First-principles data

| crystal | method | r(Sn–F) for the bond formed in the first product [angstrom] | Mayer bond order of the new Sn-F bond in the first product | q_Hirshfeld(Sn) in product 1 [e] | new H–Cl bond length in the second product [angstrom] | Mayer bond order between the newly bonded H and Cl atoms in the second product |
|---|---|---|---|---|---|---|
| gas-phase formation of SnCl2F2 and HCl from SnCl3F and HF by protonolysis | ωB97X-D3(BJ) | 1.89 | 0.88 | 0.75 | 1.28 | 0.99 |